r2SCAN+D4 predicts that As4S4 (C2/c) has an energy of a vacancy of S in a face of 0.90 eV.

r2SCAN+D4 predicts that ThHf2S6 (P-31m) (element: S) has an energy of a vacancy of S in a face of 4.51 eV.

r2SCAN+D4 predicts that trigonal ZnAl2S4 (P-3m1, no. 164) (element: S, face: (0 0 1)) has an energy of a vacancy of S in a face of 4.58 eV.

r2SCAN+rVV10 predicts that monoclinic BaLu2Hf4S12 (C2/m, no. 12) has an energy of a vacancy of S in a face of 4.52 eV.